## Mo(110), with half a layer of O in threefold hollows (2×1), C atom (bonded to 3 H and C; C-C 1.52 Å; one of 2 alike) of intact adsorbed GaEt3, coverage 0.89 per nm²
r2SCAN ΔSCF on r2SCAN+rVV10 geometries results
remark: its lab check passed, but had no case like this; at best metastable, as a reacted form is lower
carbon 1s electron binding energy below the Fermi level after calibration against a single experimental peak: 283.79 eV

## dried a-SiO₂ with strained, exposed Si atoms and 1.4 free OH groups per nm², C atom (bonded to H and 2 C) of intact adsorbed acetylacetone (enol), coverage 0.69 per nm²
r2SCAN ΔSCF on r2SCAN+rVV10 geometries results
remark: its lab check passed, but had no case like this; one small patch, and a learned potential made the glass; the surface is metastable, as it has a lower form; at best metastable, as a reacted form is lower
BE(C 1s) relative to E_vac of the surface prior to adsorption (single-line experimental calibration): 291.10 eV

## clean (0001)-oriented α-Al₂O₃ surface, C atom (bonded to H, 2 C and Ru; one of 10 alike) of intact adsorbed RuCp2, coverage 0.73 per nm²
PBEsol ΔSCF on r2SCAN+rVV10 geometries results
remark: its lab check passed, but had no case like this
BE(C 1s) relative to E_vac of the surface prior to adsorption (single-line experimental calibration): 290.44 eV

## (0001) surface of β-Si₃N₄ with NH₂ and NH coverages of 6.0 and 6.0 nm⁻², C atom (in C5H5Ru; bonded to H, 2 C and Ru; one of 5 alike) of the adsorbed product of the step N-H* + RuCp2 → N-Ru(C5H5)* + CpH, coverage 0.67 per nm²
PBEsol ΔSCF on r2SCAN+rVV10 geometries results
remark: its lab check passed, but had no case like this; the product may have lower forms
BE(C 1s) relative to E_vac of the surface prior to adsorption (single-line experimental calibration): 288.98 eV

## hydroxylated (1̄11) face of monoclinic-phase ZrO₂ bearing 4.5 bridging OH groups per square nanometer, C atom (in C3H5O2; bonded to 2 H and 2 C) of reacted EtCOOH (split into C3H5O2 (on Zr) and H (on O)), coverage 0.75 per nm²
HSE06 ΔSCF on r2SCAN+rVV10 geometries results
remark: its lab check passed, but had no case like this; other products may be lower
BE(C 1s) relative to E_vac of the surface prior to adsorption (single-line experimental calibration): 289.92 eV

## clean (0001) surface of ruthenium, C atom (in C2H6Al; bonded to 3 H and Al) of the adsorbed product of the step AlMe3 → AlMe2* + Me*, coverage 0.99 per nm²
r2SCAN ΔSCF on r2SCAN+rVV10 geometries results
remark: its lab check passed, but had no case like this; the product may have lower forms
carbon 1s electron binding energy below the Fermi level after calibration against a single experimental peak: 283.38 eV

## Si(100)-(2×1), with one H on each dimer atom, C atom (in C13H17HfO; bonded to 3 C and Hf; one of 2 alike) of the adsorbed product of the step Si-H* + Hf(MeCp)2Me(OMe) → Si-Hf(MeCp)2(OMe)* + CH4, coverage 0.85 per nm²
r2SCAN ΔSCF on r2SCAN+rVV10 geometries results
remark: its lab check passed, but had no case like this; the product may have lower forms
BE(C 1s) relative to E_vac of the surface prior to adsorption (single-line experimental calibration): 289.74 eV

## HfO₂(1̄11) (monoclinic, hydroxylated, 2.3 terminal OH nm⁻² + 2.3 bridging OH nm⁻²), C atom (in C8H21HfN2O; bonded to 3 H and C; one of 4 alike) of the adsorbed product of the step O-Hf(NEt2)3* + H2O → O-Hf(NEt2)2(OH)* + HNEt2 (earlier: Hf(NEt2)4 binds at O-H and loses NEt2 as HNEt2), coverage 0.76 per nm²
PBEsol ΔSCF on r2SCAN+rVV10 geometries results
remark: its lab check passed, but had no case like this; the product may have lower forms
BE(C 1s) relative to E_vac of the surface prior to adsorption (single-line experimental calibration): 289.66 eV

## O-covered Ir(111) (0.25 ML, fcc sites, 2×2), C atom (bonded to 2 C and N, and to Ir of the surface) of intact adsorbed aniline, coverage 0.98 per nm²
r2SCAN ΔSCF on r2SCAN+rVV10 geometries results
remark: its lab check passed, but had no case like this; a bond of the surface opens
carbon 1s electron binding energy below the Fermi level after calibration against a single experimental peak: 285.74 eV

## InGaZnO₄ (amorphous, bare surface), C atom (bonded to 3 H and Si; C-Si 1.85 Å) of intact adsorbed SiMe3(NHSiMe3), coverage 0.86 per nm²
r2SCAN ΔSCF on r2SCAN+rVV10 geometries results
remark: its lab check passed, but had no case like this; one small patch, and a learned potential made the glass; a bond of the surface opens
BE(C 1s) relative to E_vac of the surface prior to adsorption (single-line experimental calibration): 289.30 eV